Calculated properties

[HSE06 on r2SCAN geometries] a-InGaZnO4 model prepared by cooling at 270 K/ps, Zn atom (bonded to 3 O; 3.17 Å from the defect) at an O vacancy holding one H (charge +1; as H on metal; the missing O was bonded to 1 In, 1 Ga and 1 Zn; nearest metals Ga at 1.8 Å, Zn at 1.9 Å, In at 2.2 Å, Zn at 3.2 Å and Ga at 3.2 Å) (remark: such values missed their lab check; a learned potential made the glass): quadrupole coupling C_Q of ⁶⁷Zn = 47.0 MHz